Compound, Case, Functional, Remark, Quadrupole coupling C_Q of ⁷¹Ga [MHz], Field-gradient asymmetry η
amorphous InGaZnO4 of low density (5.53 g/cm³), "Ga atom (neighbours O at 1.86, 1.93, 1.94 and 2.10 Å; H at 1.74 Å; nearest metal Zn at 3.14 Å; 1.74 Å from the defect) at interstitial H (charge -1; as H on metal; nearest metals Ga at 1.7 Å, Zn at 1.8 Å, Zn at 2.1 Å, Zn at 3.3 Å and Ga at 3.7 Å)", LAK on r2SCAN geometries, such values missed their lab check; a learned potential made the glass; usually not the lowest form at this charge; includes a lasting rearrangement of the glass, -7.5, 0.46